Calculated properties

## Bi2Sb2Se3Te3, neutral Te vacancy (next to 3 Sb) in a sheet, 20-atom cell
HSE06@PBE results
remark: doubtful
electron affinity χ: 4.56 eV

## rhombohedral Cl1 F3 Sr2 (#160), (11-20) facet, 4.2-Å-thick slab
PET-MAD-S 1.6 (machine-learned potential) results
specific surface energy: 0.50 J m-2

## Hf2SnGeO8 (Immm)
HSE06@PBE results
calculated E_gap: 3.84 eV

## orthorhombic Ge1 Pd1 Pt1 Si1 (#31)
DFT (PBEsol) results
density of states within about 0.2 eV of the Fermi energy: 0.270 states/eV per atom

## triclinic Cd10 Hg2 S1 Se1 Te10 (#1)
Stillinger-Weber (force field) results
atomic volume: 32.5 Å³/atom

## orthorhombic Nb1 O7 Y3 (#63)
DFT (PBE) results
atomic volume: 13.3 Å³/atom

## trigonal Co2 Fe1 Ni1 (#156), neutral Co vacancy (VCo) (next to 9 Co and 3 Fe), periodic cell with 36 atoms
DFT (PBEsol) results
density of states within about 0.4 eV of the Fermi energy: 1.097 states/eV per atom
spin polarization around the Fermi energy: -39.56 %
total spin moment per cell: 55.05 Bohr magnetons
maximum local spin moment: 2.354 Bohr magnetons

## alpha-ZrSi (#62), (100) facet, 3.5-Å-thick slab
DFT (PBEsol) results
average nearest-neighbour interatomic distance: 2.547 Å
extent of the slab's atomic coordinates along the surface normal: 1.995 Å
minimum nearest-neighbour distance: 2.456 Å

## trigonal Cd6 S1 Te5 (#157)
DFT (PBEsol) results
bulk modulus: 44 GPa

## karrooite (MgTi2O5), (001) facet, 10.1-Å-thick slab
DFT (PBE) results
average nearest-neighbour interatomic distance: 1.853 Å
extent of the slab's atomic coordinates along the surface normal: 9.071 Å
minimum nearest-neighbour distance: 1.688 Å

## hexagonal ordered Ta0.5Nb0.5N (#174)
PET-OMat-S (machine-learned potential) results
E_f: -1.12 eV/atom

## eta2-AlCu (#12), (100) facet, 18.9-Å-thick slab
r2SCAN meta-GGA results
specific surface energy: 1.50 J m-2